At the DFT-PBE level, a neutral copper-on-silicon antisite in CuZrSiAs in P4/nmm (32-atom cell, from the pure elements) (remark: doubtful: it includes the strain energy of another functional's geometry) shows a defect formation enthalpy ΔHf of 0.88 eV.
According to DFT (r2SCAN), the neutral oxygen vacancy (site 1 of 7) in Zn5Mg2O7 in R3m (42-atom cell, from the pure elements) has a defect formation enthalpy ΔHf of 5.79 eV.
According to r2SCAN+rVV10, a neutral selenium-on-tellurium antisite (site 1 of 3) in Sb4SeTe5 in P-1 (30-atom cell, from the pure elements) (remark: doubtful: it includes the strain energy of another functional's geometry) has a defect formation enthalpy ΔHf of -0.10 eV.
According to DFT (r2SCAN), neutral interstitial copper in Al4CuPt in R-3m (24-atom cell, from the pure elements) has a defect formation enthalpy ΔHf of -0.20 eV.
At the DFT-PBE level, the neutral silicon vacancy (site 1 of 5) in Sn6GeSi5 in P1 (24-atom cell, from the pure elements) (remark: doubtful: it includes the strain energy of another functional's geometry) shows a defect formation enthalpy ΔHf of 0.51 eV.
According to DFT-PBEsol, the neutral phosphorus vacancy in GaP (32-atom cell, P-rich) has a defect formation enthalpy ΔHf of 3.59 eV.
According to DFT (LDA), neutral interstitial hydrogen in NaHS in P21/m (36-atom cell, from the pure elements) (remark: doubtful: it includes the strain energy of another functional's geometry) has a defect formation enthalpy ΔHf of 1.68 eV.
At the DFT (LDA) level, the neutral aluminum vacancy (site 5 of 5) in GaAl5As2Sb4 in C2 (36-atom cell, from the pure elements) (remark: doubtful) shows a defect formation enthalpy ΔHf of 2.74 eV.
According to LAK, the neutral oxygen vacancy (next to 1 Nb and 1 Ti) in TiNbSr2O6 in P4/mmm (30-atom cell, from the pure elements) (remark: doubtful: it includes the strain energy of another functional's geometry) has a defect formation enthalpy ΔHf of 6.40 eV.
At the DFT-PBEsol level, the neutral oxygen vacancy (site 4 of 4) in a sheet of W4S3O5 (36-atom cell, from the pure elements) shows a defect formation enthalpy ΔHf of 4.48 eV.
At the DFT (LDA) level, the neutral sulfur vacancy (site 7 of 8) in Sn2ReMoS8 in P3m1 (36-atom cell, from the pure elements) (remark: doubtful: it includes the strain energy of another functional's geometry) shows a defect formation enthalpy ΔHf of 1.15 eV.
According to DFT-PBE, the neutral nitrogen vacancy (next to 3 Mo and 3 W) in Mo3WN4 in P-3m1 (32-atom cell, from the pure elements) (remark: doubtful: it includes the strain energy of another functional's geometry) has a defect formation enthalpy ΔHf of 1.11 eV.
According to PBE+D3(BJ), neutral interstitial zinc in Zn6SSe4Te in P3m1 (36-atom cell, from the pure elements) (remark: doubtful: it includes the strain energy of another functional's geometry) has a defect formation enthalpy ΔHf of 2.70 eV.
At the revPBE+D3(BJ) level, a neutral lithium-on-antimony antisite in LiSbTe2 in R-3m (under -1% of biaxial strain in the (0001) plane (on the ordered crystal's own axes), 28-atom cell, from the pure elements) (remark: doubtful: it includes the strain energy of another functional's geometry) shows a defect formation enthalpy ΔHf of -0.50 eV.
At the MACE-MPA-0 (machine-learned potential) level, the neutral cadmium vacancy in zinc-blende CdO (32-atom cell, O-rich) shows a defect formation enthalpy ΔHf of 1.98 eV.
According to DFT (r2SCAN), a neutral silicon-on-nickel antisite in NiPdSi2 in Pmn21 (32-atom cell, from the pure elements) (remark: doubtful: it includes the strain energy of another functional's geometry) has a defect formation enthalpy ΔHf of 2.57 eV.